Q: What does r2SCAN give for HfMn2 [P63/mmc]?
A: The modulus of rigidity (G) is 91 GPa and the Young's modulus E is 205 GPa.